Computed values

β-Ba2O4Ti, Cl dopant on an O site, Wyckoff 4e, x = 0.14, y = 0.68, z = 0.64 by DFT-HSE06 (remark: further charges may be stable) => transition level above valence band (+1/0) 4.29 eV, transition level below conduction band (+1/0) 1.48 eV, transition level above valence band (0/-1) 5.11 eV, transition level below conduction band (0/-1) 0.66 eV